DFT results

r²SCAN+SOC predicts that CuMo4Nb5 (P4/mmm) has an average DOS within approximately ±0.2 eV of the Fermi level of 0.724 states/eV per atom. GGA-PBEsol gives V4C3Si (P6_3/mmc) a formation enthalpy of -0.59 eV atom⁻¹. MS-B86bl gives RuMn5Nb6 (Immm) (remark: doubtful: it includes the strain energy of another functional's geometry) a formation enthalpy of -0.18 eV atom⁻¹. r²SCAN gives Fe5Ge (P-3m1) a lattice parameter along the a axis of 4.069 Å and a unit cell dimension c of 5.004 Å.